According to r2SCAN, Hf substituting for Zr in C15 ZrV2 (Fd-3m) (1 in 8) has a near-Fermi-level density of states (DOS, window half-width ≈ 0.4 eV) of 1.696 states/eV per atom.
At the PBE level, Hf4CN3 (R-3m) shows a near-Fermi-level density of states (DOS, window half-width ≈ 0.4 eV) of 0.258 states/eV per atom.
According to LDA, LaMnCoGe (R3m) has a near-Fermi-level density of states (DOS, window half-width ≈ 0.4 eV) of 0.851 states/eV per atom, a spin polarisation near the Fermi level of -10.33 % and a largest local magnetic moment (spin contribution) of 2.006 μB.
According to PBE+D3(BJ), ordered In0.25Al0.75 (Cmmm) has a near-Fermi-level density of states (DOS, window half-width ≈ 0.4 eV) of 0.409 states/eV per atom.
At the rSCAN level, Ta substituting for Nb in NbSi2 (P3112) (1 in 9) shows a near-Fermi-level density of states (DOS, window half-width ≈ 0.4 eV) of 0.300 states/eV per atom.
At the PBE+D3(BJ) level, tin-site indium (InSn) in a sheet of SnO (12.5% In-doped) (remark: doubtful) shows a near-Fermi-level density of states (DOS, window half-width ≈ 0.4 eV) of 0.184 states/eV per atom.
According to WC, LaThRu6B4 (P6/mmm) has a near-Fermi-level density of states (DOS, window half-width ≈ 0.4 eV) of 0.705 states/eV per atom.
At the rev-vdW-DF2 level, Sn2Cd2SSe3 (Pm) shows a near-Fermi-level density of states (DOS, window half-width ≈ 0.4 eV) of 0.137 states/eV per atom.
According to PBE+D3(BJ), Mo2V2S5Se3 (P3m1) has a near-Fermi-level density of states (DOS, window half-width ≈ 0.4 eV) of 0.268 states/eV per atom, a spin polarisation near the Fermi level of -18.54 % and a largest local magnetic moment (spin contribution) of 0.754 μB.
According to LDA, ZrNbCN (R3m) has a near-Fermi-level density of states (DOS, window half-width ≈ 0.4 eV) of 0.322 states/eV per atom.
According to PBE, a neutral B vacancy in GaBBi2 (P3m1) (36-atom cell) has a near-Fermi-level density of states (DOS, window half-width ≈ 0.4 eV) of 0.232 states/eV per atom.
According to PBE, LaPd5 (P6/mmm) has a near-Fermi-level density of states (DOS, window half-width ≈ 0.4 eV) of 0.744 states/eV per atom.
According to LDA, Zr substituting for Ti (site 2 of 3) in TaTi3Si3Ge (Pmm2) (under -1.2% of biaxial strain in the (001) plane (on the ordered crystal's own axes), 16.7% Zr) has a near-Fermi-level density of states (DOS, window half-width ≈ 0.4 eV) of 0.559 states/eV per atom.
At the PBEsol level, aluminum-site indium (InAl) (next to 1 Ag and 4 Al) in La2AuAgAl6 (Cmm2) (on 1 of 18 sublattice sites) shows a near-Fermi-level density of states (DOS, window half-width ≈ 0.4 eV) of 0.289 states/eV per atom.
At the LDA level, BeTiB (P-6m2) shows a near-Fermi-level density of states (DOS, window half-width ≈ 0.4 eV) of 0.436 states/eV per atom.
At the PBEsol level, tellurium-site bismuth (BiTe) in PtSeTe (P3m1) (on 1 of 9 sublattice sites) shows a near-Fermi-level density of states (DOS, window half-width ≈ 0.4 eV) of 0.308 states/eV per atom.
According to PBEsol, a neutral Cd-on-Sc antisite in ScCd3 (P63/mmc) (24-atom cell) has a near-Fermi-level density of states (DOS, window half-width ≈ 0.4 eV) of 0.537 states/eV per atom.
At the PBE level, platinum-site tin (SnPt) in 1T-PtSe2 (P-3m1) (doped at 1 in 9, biaxially strained by +2.4% in the (0001) plane) shows a near-Fermi-level density of states (DOS, window half-width ≈ 0.4 eV) of 0.277 states/eV per atom.
At the PBEsol level, a neutral B vacancy (next to 3 N) in B3N2P (P3m1) (24-atom cell) shows a near-Fermi-level density of states (DOS, window half-width ≈ 0.4 eV) of 0.186 states/eV per atom.
According to PBEsol, carbon-site oxygen (OC) in Ti5C2N3 (C2/m) (on 1 of 6 sublattice sites) has a near-Fermi-level density of states (DOS, window half-width ≈ 0.4 eV) of 0.349 states/eV per atom.
According to PBE, a neutral missing germanium atom (VGe) (next to 6 Fe and 3 Sc) in ScFeGe (P31m) (cell size N_atoms = 27) has a near-Fermi-level density of states (DOS, window half-width ≈ 0.4 eV) of 0.882 states/eV per atom, a spin polarisation near the Fermi level of -38.44 %, a total spin magnetic moment of the cell of 16.59 μB and a largest local magnetic moment (spin contribution) of 2.082 μB.
At the PBE level, silicon-site aluminum (AlSi) in orthorhombic PtSi (Pnma) (25% Al-doped) shows a near-Fermi-level density of states (DOS, window half-width ≈ 0.4 eV) of 0.206 states/eV per atom.
At the PBE level, a neutral missing titanium atom (VTi) (site 2 of 2) in Ti4InC2Sb (P-6m2) (cell size N_atoms = 32) shows a near-Fermi-level density of states (DOS, window half-width ≈ 0.4 eV) of 0.550 states/eV per atom.
According to optB88-vdW, Ti4HgPbC2 (P-6m2) has a near-Fermi-level density of states (DOS, window half-width ≈ 0.4 eV) of 0.504 states/eV per atom.
At the PBEsol level, a neutral missing nitrogen atom (VN) (next to 6 In) in NbIn3N4 (Pm-3m) (cell size N_atoms = 32) shows a near-Fermi-level density of states (DOS, window half-width ≈ 0.4 eV) of 0.184 states/eV per atom.
At the rev-vdW-DF2 level, aluminum-site lead (PbAl) (site 2 of 2) in D022 NbAl3 (on 1 of 27 sublattice sites) (remark: doubtful: the average over energy may be far from the value at the Fermi level itself, and can even change the other way) shows a near-Fermi-level density of states (DOS, window half-width ≈ 0.4 eV) of 0.166 states/eV per atom.
At the vdW-DF-cx level, bcc Ta shows a near-Fermi-level density of states (DOS, window half-width ≈ 0.4 eV) of 1.287 states/eV per atom.
At the LAK level, palladium-site copper (CuPd) in PdCoO2 delafossite (14.3% Cu-doped) shows a near-Fermi-level density of states (DOS, window half-width ≈ 0.4 eV) of 0.189 states/eV per atom.
According to r2SCAN, a neutral missing tantalum atom (VTa) (site 1 of 2) in ordered Ta0.75Nb0.25C (Cmmm) (cell size N_atoms = 32) has a near-Fermi-level density of states (DOS, window half-width ≈ 0.4 eV) of 0.291 states/eV per atom.
At the PBEsol level, Zr5CN4 (C2/m) shows a near-Fermi-level density of states (DOS, window half-width ≈ 0.4 eV) of 0.293 states/eV per atom.
According to PBE, copper-site indium (InCu) in CuCr2Se4 (I41/amd) (on 1 of 4 sublattice sites) has a near-Fermi-level density of states (DOS, window half-width ≈ 0.4 eV) of 0.259 states/eV per atom, a spin polarisation near the Fermi level of 71.11 %, a total spin magnetic moment of the cell of 22.14 μB and a largest local magnetic moment (spin contribution) of 2.924 μB.
At the PBEsol level, a neutral silicon-on-carbon antisite (SiC) in CSi7 (Amm2) (cell size N_atoms = 32) shows a near-Fermi-level density of states (DOS, window half-width ≈ 0.4 eV) of 0.110 states/eV per atom.